Calculated properties

[DFT (LDA)] S₅Ta [#11], atomically thin sheet, 2-layer stack (remark: doubtful): work function = 5.07 eV
[DFT (PBEsol)] AsGeSe, silicon substitutional on arsenic in a sheet, 1 of 12 replaced: work function = 4.94 eV